DFT results

According to r²SCAN, Ga2STe2 in Imm2 has a volume of 29.2 A^3/atom.